Computed values

the gas-phase oxidative addition Pt(CH3)2(CO)2 + SiH4 → PtH(SiH3)(CH3)2(CO)2 by transition-state theory with Eckart tunneling on PBE0-D3(BJ)//ωB97X-D3(BJ) (remark: the same calculation in ωB97M-V missed its lab check on rates; may be far slower at low pressure) -> log10 of the high-pressure-limit rate constant (cm³ molecule⁻¹ s⁻¹) at 100 °C -25.1, log10 of the high-pressure-limit rate constant (cm³ molecule⁻¹ s⁻¹) at 200 °C -22.6, log10 of the high-pressure-limit rate constant (cm³ molecule⁻¹ s⁻¹) at 300 °C -21.0, log10 of the high-pressure-limit rate constant (cm³ molecule⁻¹ s⁻¹) at 400 °C -19.8
gas-phase oxidative addition WCp2 + H2 → WH2Cp2 by transition-state theory with Eckart tunneling on ωB97M-V//ωB97X-D3(BJ) (remark: this method missed its lab check on rates; spin-contaminated; needs a change of spin, so may be far slower; may be far slower at low pressure; strong spin-orbit coupling is left out) -> log10 of the high-pressure-limit rate constant (cm³ molecule⁻¹ s⁻¹) for the singlet pathway at 100 °C -17.9, log10 of the high-pressure-limit rate constant (cm³ molecule⁻¹ s⁻¹) for the singlet pathway at 200 °C -16.5, log10 of the high-pressure-limit rate constant (cm³ molecule⁻¹ s⁻¹) for the singlet pathway at 300 °C -15.5, log10 of the high-pressure-limit rate constant (cm³ molecule⁻¹ s⁻¹) for the singlet pathway at 400 °C -14.8
the gas-phase reaction Si(OCH3)3(CH2CH2CH3) + cyclo[CH2SiH2CH2SiH2] → Si(OCH3)2(CH2CH2CH3)(CH2SiH2CH2SiH2OCH3), second reactant: a molecular model of a carbosilane ring of two Si; surface modeled: a low-k organosilicate by transition-state theory with Eckart tunneling on PW6B95-D3(BJ)//ωB97X-D3(BJ) (remark: not checked against measurements) -> log10 of the high-pressure-limit rate constant (cm³ molecule⁻¹ s⁻¹) at 100 °C -37.1, log10 of the high-pressure-limit rate constant (cm³ molecule⁻¹ s⁻¹) at 200 °C -32.8, log10 of the high-pressure-limit rate constant (cm³ molecule⁻¹ s⁻¹) at 300 °C -30.0, log10 of the high-pressure-limit rate constant (cm³ molecule⁻¹ s⁻¹) at 400 °C -27.9
bimolecular oxidative-addition reaction between CuCl(g) and H2O(g) producing CuH(OH)Cl(g) by transition-state theory with Eckart tunneling on PW6B95-D3(BJ)//ωB97X-D3(BJ) (remark: the same calculation in ωB97M-V missed its lab check on rates; needs a change of spin, so may be far slower; may be far slower at low pressure; a path in another spin may be far faster) -> base-10 logarithm of the bimolecular rate constant in cm³ molecule⁻¹ s⁻¹ for the triplet path at 100 °C in the high-pressure limit -50.5, base-10 logarithm of the bimolecular rate constant in cm³ molecule⁻¹ s⁻¹ for the triplet path at 200 °C in the high-pressure limit -42.3, base-10 logarithm of the bimolecular rate constant in cm³ molecule⁻¹ s⁻¹ for the triplet path at 300 °C in the high-pressure limit -36.9, base-10 logarithm of the bimolecular rate constant in cm³ molecule⁻¹ s⁻¹ for the triplet path at 400 °C in the high-pressure limit -33.0
gas-phase reaction Al(CH3CH(CH3)O)(CH3)2 + SiCl(OSiH3)3 → Al(CH3)2Cl + Si(OSiH3)3(OCH(CH3)2), second reactant: a molecular model of a chloride; surface modeled: silica by transition-state theory with Eckart tunneling on ωB97M-V//ωB97X-D3(BJ) (remark: not checked against measurements; overstated, as the saddle lies below the reactants) -> log10 of the high-pressure-limit rate constant (cm³ molecule⁻¹ s⁻¹) at 100 °C -15.0, log10 of the high-pressure-limit rate constant (cm³ molecule⁻¹ s⁻¹) at 200 °C -15.7, log10 of the high-pressure-limit rate constant (cm³ molecule⁻¹ s⁻¹) at 300 °C -16.1, log10 of the high-pressure-limit rate constant (cm³ molecule⁻¹ s⁻¹) at 400 °C -16.3
gas-phase reaction HfCl4 + Si(OH)(NH2)3 → Hf(OSi(NH2)3)Cl3 + HCl, second reactant: a molecular model of a silanol on nitride; surface modeled: silicon nitride by transition-state theory with Eckart tunneling on r²SCAN-D4//ωB97X-D3(BJ) (remark: not checked against measurements; another of the model's groups binds in the highest saddle, which may lie too low; overstated, as the saddle lies below the reactants) -> log10 of the high-pressure-limit rate constant (cm³ molecule⁻¹ s⁻¹) at 100 °C -9.6, log10 of the high-pressure-limit rate constant (cm³ molecule⁻¹ s⁻¹) at 200 °C -10.3, log10 of the high-pressure-limit rate constant (cm³ molecule⁻¹ s⁻¹) at 300 °C -11.2, log10 of the high-pressure-limit rate constant (cm³ molecule⁻¹ s⁻¹) at 400 °C -11.8
gas-phase abstraction MoH2Cp2 + CH3 → MoHCp2 + CH4 by transition-state theory with Eckart tunneling on PBE0-D3(BJ)//ωB97X-D3(BJ) (remark: not checked against measurements) -> log10 of the high-pressure-limit rate constant (cm³ molecule⁻¹ s⁻¹) at 100 °C -12.3, log10 of the high-pressure-limit rate constant (cm³ molecule⁻¹ s⁻¹) at 200 °C -12.3, log10 of the high-pressure-limit rate constant (cm³ molecule⁻¹ s⁻¹) at 300 °C -12.2, log10 of the high-pressure-limit rate constant (cm³ molecule⁻¹ s⁻¹) at 400 °C -12.1
silyl-transfer reaction TaI5 + SiH4 → Ta(SiH3)I4 + HI in the gas phase by transition-state theory with Eckart tunneling on r²SCAN-D4//ωB97X-D3(BJ) (remark: not checked against measurements) -> log10 of the high-pressure-limit rate constant (cm³ molecule⁻¹ s⁻¹) at 100 °C -28.7, log10 of the high-pressure-limit rate constant (cm³ molecule⁻¹ s⁻¹) at 200 °C -25.4, log10 of the high-pressure-limit rate constant (cm³ molecule⁻¹ s⁻¹) at 300 °C -23.2, log10 of the high-pressure-limit rate constant (cm³ molecule⁻¹ s⁻¹) at 400 °C -21.6
the gas-phase oxidative addition RhCl(PF3)2 + SiH2Cl2 → Rh(SiH2Cl)Cl2(PF3)2 by transition-state theory with Eckart tunneling on r²SCAN-D4//ωB97X-D3(BJ) (remark: the same calculation in ωB97M-V missed its lab check on rates; overstated, as the saddle lies below the reactants; may be far slower at low pressure) -> log10 of the high-pressure-limit rate constant (cm³ molecule⁻¹ s⁻¹) at 100 °C -10.3, log10 of the high-pressure-limit rate constant (cm³ molecule⁻¹ s⁻¹) at 200 °C -11.4, log10 of the high-pressure-limit rate constant (cm³ molecule⁻¹ s⁻¹) at 300 °C -12.2, log10 of the high-pressure-limit rate constant (cm³ molecule⁻¹ s⁻¹) at 400 °C -12.7
gas-phase reaction Al(CH3CH(CH3)O)(CH3)2 + cyclo[CH2SiH2CH2SiH2] → Al(CH2SiH2CH2SiH2OCH(CH3)2)(CH3)2, second reactant: a molecular model of a carbosilane ring of two Si; surface modeled: a low-k organosilicate by transition-state theory with Eckart tunneling on ωB97M-V//ωB97X-D3(BJ) (remark: not checked against measurements; another of the model's groups binds in the highest saddle, which may lie too low; overstated, as the saddle lies below the reactants) -> log10 of the high-pressure-limit rate constant (cm³ molecule⁻¹ s⁻¹) at 100 °C -16.2, log10 of the high-pressure-limit rate constant (cm³ molecule⁻¹ s⁻¹) at 200 °C -16.2, log10 of the high-pressure-limit rate constant (cm³ molecule⁻¹ s⁻¹) at 300 °C -16.2, log10 of the high-pressure-limit rate constant (cm³ molecule⁻¹ s⁻¹) at 400 °C -16.2
ligand-exchange pathway from Ta(CH3)3Cl2 + AlH3 to TaH(CH3)2Cl2 + AlH2(CH3) in the gas phase by transition-state theory with Eckart tunneling on CCSD(T)//ωB97X-D3(BJ) (remark: not checked against measurements; one step's saddle wasn't found in DFT; overstated, as the saddle lies below the reactants; its basis overbinds saddles with such heavy atoms, so the barrier is probably too low) -> log10 of the high-pressure-limit rate constant (cm³ molecule⁻¹ s⁻¹) at 100 °C -9.4, log10 of the high-pressure-limit rate constant (cm³ molecule⁻¹ s⁻¹) at 200 °C -9.5, log10 of the high-pressure-limit rate constant (cm³ molecule⁻¹ s⁻¹) at 300 °C -9.9, log10 of the high-pressure-limit rate constant (cm³ molecule⁻¹ s⁻¹) at 400 °C -10.2
ligand-exchange pathway from GeCl4 + SiH2I2 to GeCl3I + SiH2ClI in the gas phase by transition-state theory with Eckart tunneling on PW6B95-D3(BJ)//ωB97X-D3(BJ) (remark: not checked against measurements) -> log10 of the high-pressure-limit rate constant (cm³ molecule⁻¹ s⁻¹) at 100 °C -33.8, log10 of the high-pressure-limit rate constant (cm³ molecule⁻¹ s⁻¹) at 200 °C -29.8, log10 of the high-pressure-limit rate constant (cm³ molecule⁻¹ s⁻¹) at 300 °C -27.2, log10 of the high-pressure-limit rate constant (cm³ molecule⁻¹ s⁻¹) at 400 °C -25.3
the gas-phase reaction Ru(C2H5)Cp(CO) + SiH(OSiH3)3 → RuH(Si(OSiH3)3)(C2H5)Cp(CO), second reactant: a molecular model of a hydride; surface modeled: silica by transition-state theory with Eckart tunneling on ωB97M-V//ωB97X-D3(BJ) (remark: not checked against measurements) -> log10 of the high-pressure-limit rate constant (cm³ molecule⁻¹ s⁻¹) at 100 °C -20.5, log10 of the high-pressure-limit rate constant (cm³ molecule⁻¹ s⁻¹) at 200 °C -19.5, log10 of the high-pressure-limit rate constant (cm³ molecule⁻¹ s⁻¹) at 300 °C -18.8, log10 of the high-pressure-limit rate constant (cm³ molecule⁻¹ s⁻¹) at 400 °C -18.3
the gas-phase abstraction Ir(EtCp)(cod) + H → Ir(cyclo[CH2CH2CHCHCH2CHCHCH])(EtCp) + H2, cod: 1,5-cyclooctadiene by transition-state theory with Eckart tunneling on PW6B95-D3(BJ)//ωB97X-D3(BJ) (remark: not checked against measurements) -> log10 of the high-pressure-limit rate constant (cm³ molecule⁻¹ s⁻¹) at 100 °C -11.6, log10 of the high-pressure-limit rate constant (cm³ molecule⁻¹ s⁻¹) at 200 °C -11.4, log10 of the high-pressure-limit rate constant (cm³ molecule⁻¹ s⁻¹) at 300 °C -11.3, log10 of the high-pressure-limit rate constant (cm³ molecule⁻¹ s⁻¹) at 400 °C -11.1
the gas-phase addition OsO4 + SiH4 → OsH(O)3(SiH3O) by transition-state theory with Eckart tunneling on PW6B95-D3(BJ)//ωB97X-D3(BJ) (remark: not checked against measurements; may be far slower at low pressure) -> log10 of the high-pressure-limit rate constant (cm³ molecule⁻¹ s⁻¹) at 100 °C -30.8, log10 of the high-pressure-limit rate constant (cm³ molecule⁻¹ s⁻¹) at 200 °C -26.9, log10 of the high-pressure-limit rate constant (cm³ molecule⁻¹ s⁻¹) at 300 °C -24.3, log10 of the high-pressure-limit rate constant (cm³ molecule⁻¹ s⁻¹) at 400 °C -22.5
silyl-transfer reaction MoO2F2 + SiH4 → MoO2(SiH3)F + HF in the gas phase by transition-state theory with Eckart tunneling on PW6B95-D3(BJ)//ωB97X-D3(BJ) (remark: not checked against measurements) -> log10 of the high-pressure-limit rate constant (cm³ molecule⁻¹ s⁻¹) at 100 °C -35.6, log10 of the high-pressure-limit rate constant (cm³ molecule⁻¹ s⁻¹) at 200 °C -30.8, log10 of the high-pressure-limit rate constant (cm³ molecule⁻¹ s⁻¹) at 300 °C -27.5, log10 of the high-pressure-limit rate constant (cm³ molecule⁻¹ s⁻¹) at 400 °C -25.2